defect chalcopyrite CdIn<sub>2</sub>Se<sub>4</sub>
functional: TASK
calculated excess of the least direct gap over the band gap in TASK: 0.00 eV

SrMg2Ga2N4 (space group P4/m)
functional: TASK
calculated excess of the least direct gap over the band gap in TASK: 0.00 eV

Li<sub>2</sub>ZrN<sub>2</sub> (space group P-3m1, no. 164)
functional: TASK
calculated excess of the least direct gap over the band gap in TASK: 0.68 eV

Rb2CeO3 (space group C2/m)
functional: TASK
calculated excess of the least direct gap over the band gap in TASK: 0.00 eV

Nb2O2(Se2O5)(SeO3)2 (space group Pc)
functional: TASK
calculated excess of the least direct gap over the band gap in TASK: 0.00 eV

CaGa4O7 (space group C2/c)
functional: TASK
calculated excess of the least direct gap over the band gap in TASK: 0.00 eV

Cu<sub>2</sub>MgGeSeS<sub>3</sub> (space group Cm, no. 8)
functional: TASK
calculated excess of the least direct gap over the band gap in TASK: 0.00 eV

Cd<sub>4</sub>OSe<sub>3</sub> (space group P-43m, no. 215)
functional: TASK
calculated excess of the least direct gap over the band gap in TASK: 0.00 eV